HSE06 ΔSCF on r2SCAN+rVV10 geometries gives a C atom (in C7H13N2Zr; bonded to H, 2 C and Zr; one of 5 alike) of the adsorbed product of the step O-Zr(C5H5)(NMe2)2* + NH3 → O-Zr(C5H5)(NH2)(NMe2)* + HNMe2 (earlier: ZrCp(NMe2)3 binds at O-H and loses NMe2 as HNMe2) on OH-terminated α-cristobalite SiO₂(101) bearing 4.9 single Si–OH groups per square nanometer (0.61 nm⁻² coverage) (remark: its lab check passed, but had no case like this; the product may have lower forms) a C 1s binding energy (referenced to the vacuum level of the adsorbate-free surface, calibrated to one measured line) of 290.34 eV.